Computed values

Task: estimate the PBEsol+D3(BJ) result for the (110) surface of Ge (space group Ia-3) (7.3 Å film, hydrogen-capped).
Answer: E_vac − E_VBM 4.40 eV

Q: What does optB88-vdW give for a sheet of SiSSe (space group P3m1) (1 layer) (remark: doubtful)?
A: The E_vac − E_VBM is 6.23 eV.

Q: What does DFT-PBEsol give for the (11-20) surface of InGaNAs (space group P3m1) (7.5 Å film)?
A: The E_vac − E_VBM is 5.09 eV.

Q: What does PBE+D3 give for an atomically thin sheet of ordered SnS1.75Se0.25 (space group Cm, monoclinic) (1 layer) (remark: doubtful)?
A: The E_vac − E_VBM is 6.66 eV.

Q: What does DFT-PBEsol give for an atomically thin sheet of Bi2Sb4TeSe8?
A: The E_vac − E_VBM is 5.51 eV.

Task: estimate the PBE+D3 result for the (11-20) surface of InGaSb2 (space group P3m1) (4.5 Å film).
Answer: E_vac − E_VBM 5.03 eV

Task: estimate the HSE06@PBE result for a (010)-oriented fergusonite lutetium tantalate surface (space group C2/c, monoclinic) (16.3 Å film).
Answer: E_vac − E_VBM 8.46 eV

Task: estimate the vdW-DF-C09 result for a (110)-oriented indium antimonide surface (11.5 Å film).
Answer: E_vac − E_VBM 4.46 eV
Experiment gives it an ionisation energy of 4.77 eV (single crystal, (110) face, 300 K, p-type, 5e14 cm-3, photoelectric emission).